Experiment gives unstrained PtNi3 (Cu3Au type, Pm-3m) a saturation moment per atom of 0.415 μB (0 K, ordered state). Within DFT-LDA, PtNi₃ [Pm3̄m] (at the lattice parameters of MnNi₃) (remark: doubtful) is found to have a net magnetization of 0.39 Bohr magnetons per atom. Within GGA-PBE, CoAu2InP7 [P21/m] is found to have a net magnetization of 0.00 Bohr magnetons per atom. Within DFT-LDA, MnNi2Si [Pm-3m] (remark: not the ground state) is found to have a net magnetization of 0.94 Bohr magnetons per atom. In the lab, unstrained Co (fcc, Fm-3m) shows a saturation moment per atom of 1.7 μB (bulk phase value). Within WC, Co [Fm3̄m] (uniaxial [111] strain of +1.5%) is found to have a net magnetization of 1.67 Bohr magnetons per atom. Within GGA-PBE, Sc3NiB4 [Immm] is found to have a net magnetization of 0.00 Bohr magnetons per atom. Within WC, FePtNi [Imm2] (on the lattice of FeCoNi) is found to have a net magnetization of 0.94 Bohr magnetons per atom. CoZn₃V₈O₁₆ [P1] was studied in PBE+U, where its net magnetization equals 0.46 Bohr magnetons per atom. Experiment gives BiFeO3 (perovskite) a saturation moment per atom of 0.01 μB (in a saturating field, 5 K, weak ferromagnetism of canted antiferromagnet, epitaxial film, SQUID magnetometry). BiFeO₃ [P4mm] was studied in LDA+U, where its net magnetization equals 0.00 Bohr magnetons per atom. Within r²SCAN, LaMnZn₂ [P4/mmm] is found to have a net magnetization of 0.92 Bohr magnetons per atom. B1 FeO was studied in RPBE, where its net magnetization equals 2.00 Bohr magnetons per atom. Within r2SCAN+rVV10, VHI [P6₃/mmc] is found to have a net magnetization of 1.00 Bohr magnetons per atom. NbMnB4 [Pmmm] (+3% uniaxial strain along [010], other dimensions held) was studied in GGA-PBEsol, where its net magnetization equals 0.00 Bohr magnetons per atom. Ni3Cu4 [C2/m] was studied in DFT-LDA, where its net magnetization equals 0.00 Bohr magnetons per atom. Sc₂Fe₂N₃Cl₃ [P6̄m2] was studied in revPBE (remark: not the ground state), where its net magnetization equals 0.70 Bohr magnetons per atom. K₂AgRuF₆ [Fm3̄m] was studied in GGA-PBE, where its net magnetization equals 0.10 Bohr magnetons per atom. Within GGA-PBE, gamma′-Co₄N ([001]–[110] shear strain: +1.12%) is found to have a net magnetization of 1.27 Bohr magnetons per atom. GaVS₂Se₂ [P4̄m2] ((001) plane strained biaxially by -4.5%) was studied in DFT-LDA, where its net magnetization equals 0.16 Bohr magnetons per atom. Within r²SCAN, CrTaSe₂Te₂ [P6̄m2] (remark: not the ground state) is found to have a net magnetization of 0.35 Bohr magnetons per atom. Within GGA-PBE, Ti₃VO₈ [P4̄m2] is found to have a net magnetization of 0.08 Bohr magnetons per atom. Within GGA-PBEsol, Ti₃VO₆ [Pm] (uniaxial [010] strain of +2%) is found to have a net magnetization of 0.01 Bohr magnetons per atom. CrBi₂SnO₆ [R3] was studied in GGA-PBE, where its net magnetization equals 0.33 Bohr magnetons per atom. Within GGA-PBEsol, LaPrCl6 [P-6] (+2.4% biaxial strain in the (0001) plane, other dimensions held) is found to have a net magnetization of 0.25 Bohr magnetons per atom. Within GGA-PBEsol, MnFeAs [P6̄2m] ((0001) plane strained biaxially by +1%) is found to have a net magnetization of 1.43 Bohr magnetons per atom. ScBi₂FeO₆ [R3] (under biaxial strain of +2% in the (0001) plane, other dimensions fixed) was studied in PBEsol+U, where its net magnetization equals 0.50 Bohr magnetons per atom.